rhodochrosite (MnCO3) (space group R-3c); GGA-PBEsol; net magnetic moment μ: 0.00 μB/atom